Computed values

We ran OFR2 on rhombohedral B1 Y5 in R-3m (remark: doubtful: the average over energy may be far from the value at the Fermi level itself, and can even change the other way) and found that its density of states within about 0.2 eV of the Fermi level is 1.349 states/eV per atom.
When rhombohedral Ga1 In3 P1 Sb3 in R3m is calculated with LDA, the density of states within about 0.2 eV of the Fermi level is 0.044 states/eV per atom.
When ZrCu2In in Fm-3m is calculated with rMS-RPBEl, the density of states within about 0.2 eV of the Fermi level is 0.325 states/eV per atom and the mean Fermi velocity is 7.115 10⁵ m/s.
When TiMn2Ga in Fm-3m is calculated with LDA, the density of states within about 0.2 eV of the Fermi level is 0.629 states/eV per atom, the mean Fermi velocity is 1.986 10⁵ m/s, the spin polarisation near the Fermi level is -80.28 % and the largest spin moment on one atom is 1.596 μB.
When LiTlMoF6 in P312 is calculated with r²SCAN, the density of states within about 0.2 eV of the Fermi level is 0.606 states/eV per atom, the spin polarisation near the Fermi level is 100 % and the largest spin moment on one atom is 1.300 μB.
We ran LDA on Ru2Cu in P-6m2 (on the lattice of Ru2Rh) and found that its density of states within about 0.2 eV of the Fermi level is 0.919 states/eV per atom, its largest spin moment on one atom is 0.000 μB and its spin polarisation near the Fermi level is -0.14 %.
We ran mBEEF on HfRePtSe6 in P3m1 and found that its density of states within about 0.2 eV of the Fermi level is 0.379 states/eV per atom, its spin polarisation near the Fermi level is 29.31 % and its largest spin moment on one atom is 1.543 μB.
We ran r2SCAN+rVV10 on tetragonal Co2 Li1 P2 in I4/mmm and found that its density of states within about 0.2 eV of the Fermi level is 0.491 states/eV per atom.